First-principles data

Calculations on scheelite-type IO4Rb (non-spin-polarized) with r²SCAN+rVV10 yield a formation energy per atom of -0.83 eV atom⁻¹.
With r2SCAN, we obtain for Ga2GeZr (Amm2) a magnetic moment per atom of 0.00 μB per atom.
Calculations on Cl9Cs10I (P4/mmm) with evGW0 yield a calculated band-gap energy of 6.53 eV.
With r²SCAN+rVV10, we obtain for NaHf4Cu2Si4P2Se2Cl (I4/mmm) a ρ of 7.36 g/cm3, a signed distance to the hull of all other phases (positive above) of 49 meV atom⁻¹, a cohesive energy (E_coh) of 5.35 eV atom⁻¹ and a density of states at the Fermi energy of 0.15 per eV per atom.
Calculations on CdNa2Se4Si (Pc) with r2SCAN yield a ρ of 3.68 g/cm3, a signed distance to the hull of all other phases (positive above) of 28 meV atom⁻¹ and a cohesive energy (E_coh) of 3.18 eV atom⁻¹.
With r2SCAN, we obtain for the (110) surface of Ti2Re2Rh2AlSi2 (I4/mmm) (slab: large) a DFT-r2SCAN H2O adsorption energy of -0.93 eV, a DFT-r2SCAN NH3 adsorption energy of -1.22 eV and a r2SCAN adsorption energy difference (H2O minus NH3) of 0.29 eV.
With r2SCAN, we obtain for PdTe8Ti4 (P-3m1) a magnetic moment per atom of 0.24 μB per atom.
Calculations on the (110) surface of KNi2P4 (I4/mmm) (no spin) with r2SCAN yield a vacuum work function of 3.32 eV.